Formula; Space group; System; Theory; Remark; Result
As2CaZn2; #164; -2% equibiaxial strain in (0001); PBEsol; without LO-TO splitting; highest phonon wavenumber at q = 0 (without LO–TO splitting) 219 1/cm
CuIn3Y; #107; -; r2SCAN; -; "density of states within about 0.2 eV of the Fermi energy 0.209 states/eV per atom; direction-averaged ωp 4.049 eV; free-carrier plasma energy in the ab plane 4.609 eV; ωp ∥ c 2.590 eV; directionally averaged resistivity–mean free path product 27.85 10⁻¹⁶ Ω m²; resistivity–mean free path product in the basal plane 22.23 10⁻¹⁶ Ω m²"
CdMg2O5Zn2; #8; -; LDA; -; CBM effective mass 0.20 m₀
AsNbP; #12; +2.4% shear deformation between [001] and [010]; N12; -; wavenumber of the lowest-lying optical phonon at the Brillouin zone centre (negative if imaginary) 146.1 1/cm
Cl3Cu; #12; -; PBEsol+DMFT; not the ground state; "largest long-lived d-shell local moment in the paramagnetic state 0.065 μ_B; max. d-shell μ_inst 0.501 μ_B; ratio of the quasiparticle effective mass to the band mass 1.023"
cadmium dolomite (C2CdMgO6); -; -; r2SCAN; without LO-TO splitting; highest phonon wavenumber at q = 0 (without LO–TO splitting) 1435 1/cm
GaIn2N5Y2; #166; -; r2SCAN; -; wavenumber of the lowest-lying optical phonon at the Brillouin zone centre (negative if imaginary) 54.37 1/cm
Ru3Ni2Al5; P4/mmm; -; PBEsol; -; "wavenumber of the lowest-lying optical phonon at the Brillouin zone centre (negative if imaginary) 87.28 1/cm; phonon resistivity ρph perpendicular to c at room temperature 10.92 micro-ohm cm; 300 K lattice-scattering resistivity along c 24.99 micro-ohm cm; dimensionless electron–phonon coupling λel-ph 0.300; mean free path of electrons at room temperature 8.481 nm"
Ir3V; #221; -; PBEsol; without LO-TO splitting; highest phonon wavenumber at q = 0 (without LO–TO splitting) 185 1/cm
Au4Ga3Hf4In; #215; at 3 gigapascals; DD-r2SCANH; -; computed bandgap 0.85 eV
F5GaK2; #123; at the lattice parameters of K2AlF5; PBEsol; -; static εr 6.0
IrMo7; #200; -; OFR2; -; volume 15.4 Å3/atom
AgGaZr4; #97; -; MACE-MPA-0 (machine-learned potential); -; volume 21.2 Å3/atom
CdSn2Te4Zn; #12; -; LDA; -; enthalpy of formation -0.22 eV atom⁻¹
Br6Ga2Ra; #146; -; rVV10; -; enthalpy of formation -1.45 eV atom⁻¹
Heusler Co2MnSb; #225; -; RPA@PBEsol; doubtful: it includes the strain energy of another functional's geometry; enthalpy of formation -0.14 eV atom⁻¹
Cs2Rb2BeAsP; R3m; -; r2SCAN+D4; -; enthalpy of formation -0.50 eV atom⁻¹
manganese aluminum boride MAB phase; #65; -1% uniaxial deformation along [100]; LDA; -; total magnetic moment per atom 0.13 Bohr magnetons per atom
HfPt2S10Ta2; #12; +1.5% equibiaxial strain in (100); HSE06+D3(BJ); -; computed bandgap 0.00 eV
InZr2; #194; -; GAM; -; "density of states within about 0.2 eV of the Fermi energy 1.147 states/eV per atom; polycrystalline shear modulus in the Voigt-Reuss-Hill approximation 58.95 GPa; aggregate Young's modulus Y (VRH) 147.7 GPa; elastic constant C11 189.2 GPa; elastic constant C12 83.39 GPa; elastic constant C13 34.51 GPa"
ordered Cd0.6Zn0.4S; #160; -; r2SCAN; -; volume 23.0 Å3/atom
AsCuGa2SSe; #20; -; HISS; -; "harmonic average of the effective mass of holes over crystal directions 0.304 m₀; energy of mixing ΔE_mix (reference states: CuGa2AsSe2 and CuGa2AsS2, both in space group I-4m2) -0.041 meV atom⁻¹"
Al3Hf2Pt; #65; -; TM; -; enthalpy of formation -0.60 eV atom⁻¹
BaO3Zn2; #71; -; rigid-ion Morse (force field); doubtful: it relaxed to a cell whose proportions differ from the given one's by over 8%; volume 12.9 Å3/atom
Cu5Sc; #191; -; LDA; -; density of states within about 0.2 eV of the Fermi energy 0.564 states/eV per atom
Zr2SbS; R3m; on the lattice of Ti2SbS; r2SCAN; -; "resistivity–mean free path product in the basal plane 11.48 10⁻¹⁶ Ω m²; ρ0 × λ (∥ c) 11.60 10⁻¹⁶ Ω m²"
L12 CrNi3; -; -; r2SCAN; -; "density ρ 8.626 g cm⁻³; mean nearest-neighbour (NN) spacing 2.495 angstrom; a 3.528 angstrom; ⟨dNN⟩ (Ni site, 12-fold coordination) 2.495 angstrom"
ZnAsSe; P-3m1; -; PET-MAD-S 1.6 (machine-learned potential); -; wavenumber of the lowest-lying optical phonon at the Brillouin zone centre (negative if imaginary) 34.19 1/cm
Pd2W; #71; -; r2SCAN; -; "density ρ 14.81 g cm⁻³; mean nearest-neighbour (NN) spacing 2.723 angstrom; a 2.753 angstrom; b 3.938 angstrom; cell parameter along the c axis 8.206 angstrom; ⟨dNN⟩ (W site, 12-fold coordination) 2.756 angstrom"
Au3BaGe; #107; -; r2SCAN; -; ρ0 × λ (∥ c) 20.66 10⁻¹⁶ Ω m²
Br4Cl3I; #44; -; HSE06+D3(BJ); doubtful: it relaxed to a cell whose proportions differ from the given one's by over 8%; computed bandgap 2.38 eV
C3NbVW; #107; +1.5% strain along the [100] axis, no transverse cell relaxation; r2SCAN; -; wavenumber of the lowest-lying optical phonon at the Brillouin zone centre (negative if imaginary) 129.9 1/cm